* NiAgCu2Al6 (space group Cm, #8), (0 1 0) surface, film thickness 6.2 Å: optPBE-vdW (remark: doubtful) density of states within about 0.2 eV of the Fermi energy 0.333 states/eV per atom
* Co2AlSi (space group P4/mmm, #123), (1 1 0) surface, film thickness 15.2 Å: SCAN+rVV10 density of states within about 0.2 eV of the Fermi energy 0.524 states/eV per atom
* ScAuZnAl, (110) film, thickness ~9 Å, Hg replacing the outermost Zn atoms: DFT (PBEsol) density of states within about 0.2 eV of the Fermi energy 0.398 states/eV per atom
* TiGa (space group I4_1/amd, #141): r2SCAN meta-GGA density of states within about 0.2 eV of the Fermi energy 0.688 states/eV per atom
* HfTa2Mn3 (space group P4/mmm, #123), (1 1 0) surface, film thickness 6.5 Å: r²SCAN+rVV10 density of states within about 0.2 eV of the Fermi energy 0.676 states/eV per atom, spin polarization near EF -20.60 %, largest atomic spin magnetic moment 2.873 Bohr magnetons
* Nb2Co3Sn, (10-10) film, slab thickness of about 9 Å, indexed in the ordered cell, Co atoms nearest the surface replaced with Ni: r2SCAN meta-GGA density of states within about 0.2 eV of the Fermi energy 1.103 states/eV per atom
* Ag8Cu (space group P-31m), (0001) surface, 13.9 Å film: r2SCAN meta-GGA density of states within about 0.2 eV of the Fermi energy 0.308 states/eV per atom
* IrNi3Se8 (space group P-3m1), sheet, 3 layers: MS-PBEl density of states within about 0.2 eV of the Fermi energy 0.306 states/eV per atom
* TaNb11 (space group Immm, #71), (0 0 1) surface, film thickness 9.8 Å: r2SCAN meta-GGA density of states within about 0.2 eV of the Fermi energy 0.880 states/eV per atom
* Nb5W4Mo (space group P4/mmm), (101) surface, 9.4 Å film: DFT (PBEsol) density of states within about 0.2 eV of the Fermi energy 0.920 states/eV per atom
* TiAg, (101) film, about 14 Å thick, with Au for the outermost Ag: HSEsol density of states within about 0.2 eV of the Fermi energy 0.451 states/eV per atom
* VRu3, (111) film, thickness ~9 Å, Ir replacing the outermost Ru atoms: r2SCAN meta-GGA (remark: doubtful) density of states within about 0.2 eV of the Fermi energy 1.016 states/eV per atom
* Ti5Sb (space group Cmmm, #65), (1 0 0) surface, film thickness 12.0 Å: DFT-LDA density of states within about 0.2 eV of the Fermi energy 1.360 states/eV per atom
* W4Mo5 (space group I4/mmm, #139), (1 1 0) surface, film thickness 20.0 Å: HSE06 hybrid DFT (remark: doubtful) density of states within about 0.2 eV of the Fermi energy 0.445 states/eV per atom
* CaAu2GaAl (space group P4/nmm, #129): r2SCAN meta-GGA density of states within about 0.2 eV of the Fermi energy 0.403 states/eV per atom
* TiAg2 (space group P6/mmm, #191), (10-11) surface, film thickness 6.7 Å: DFT (PBEsol) density of states within about 0.2 eV of the Fermi energy 0.955 states/eV per atom
* PtAu3 (space group Pmmm, #47), (1 1 0) surface, film thickness 4.6 Å: DFT (PBEsol) density of states within about 0.2 eV of the Fermi energy 0.767 states/eV per atom
* IrRh2Co4 (space group C2/m, #12), (1 0 0) surface, film thickness 8.5 Å: DFT (PBEsol) density of states within about 0.2 eV of the Fermi energy 1.399 states/eV per atom, spin polarization near EF -30.27 %, largest atomic spin magnetic moment 1.885 Bohr magnetons
* Ir3Si2 (space group P-3m1, #164), (11-20) surface, film thickness 7.9 Å: r²SCAN+SOC density of states within about 0.2 eV of the Fermi energy 0.531 states/eV per atom
* Mn2ZrGe2, (100) film, about 8 Å thick (on the ordered crystal's own axes): DFT (PBEsol) density of states within about 0.2 eV of the Fermi energy 0.811 states/eV per atom, spin polarization near EF 1.03 %, largest atomic spin magnetic moment 2.866 Bohr magnetons
* Ta8Nb3 (space group C2/m, #12), (1 1 0) surface, film thickness 8.9 Å: DFT (PBEsol) density of states within about 0.2 eV of the Fermi energy 1.172 states/eV per atom
* Hf4ZnGa (space group P4/mcc, #124), (1 0 1) surface, film thickness 4.0 Å: HSE06 hybrid DFT density of states within about 0.2 eV of the Fermi energy 0.751 states/eV per atom
* Ca2Pd2Cu, (100) film, slab thickness of about 7 Å, indexed in the ordered cell, Ca atoms nearest the surface replaced with Sr: r2SCAN meta-GGA density of states within about 0.2 eV of the Fermi energy 0.366 states/eV per atom
* MgAg8In2 (space group C2/m), (100) surface, 7.2 Å film: DFT (PBEsol) (remark: doubtful) density of states within about 0.2 eV of the Fermi energy 0.309 states/eV per atom